DFT results

Calculations on SrCu<sub>3</sub>Sn<sub>4</sub>O<sub>12</sub> (Im-3, No. 204) with r2SCAN+U yield a four-phonon contribution to the total scattering rate of heat-carrying phonons at 300 K (BTE, r2SCAN+U) of 6.1 %.
With r2SCAN, we obtain for ilmenite-type zinc metagermanate an ion-clamped dielectric constant (r²SCAN) of 4.00.